First-principles data

Formula & Symmetry & Case & Functional & Result \\
\hline
monoclinic GeHf$_{5}$N$_{8}$ & Pm & - & DFT-PBEsol & atomic volume 15.2 Å3/atom \\
rhombohedral InLi$_{3}$O$_{2}$ & R$\bar{3}$m & at 7.5 GPa & PET-OMat-S (machine-learned potential) & lowest optical-branch frequency at the BZ center (negative for an imaginary mode) -119.9 1/cm \\